Computed values

rock-salt GdBi (biaxial ε∥ = +0.8%, (111) plane) was studied in PET-OMat-S (machine-learned potential), where its E_strain equals 0.652 meV/atom and its mean in-plane stress σ∥ (positive = tensile) equals 0.422 GPa. InGa₅PAs₅ (Cm) (biaxial ε∥ = +3%, (010) plane) was studied in PBE+D3(BJ), where its E_strain equals 18.12 meV/atom and its mean in-plane stress σ∥ (positive = tensile) equals 3.915 GPa. Within GGA-PBEsol, TiSiN₂O (Cc) (+2.4% biaxial strain in (010), no Poisson relaxation) is found to have an E_strain of 13.29 meV/atom and a mean in-plane stress σ∥ (positive = tensile) of 6.859 GPa. Within MACE-MPA-0 (machine-learned potential), IrAl2 (P4/mmm) (+1% uniaxial strain along [110]) is found to have an E_strain of 0.634 meV/atom and a σ_uniaxial (tensile > 0) of 1.184 GPa.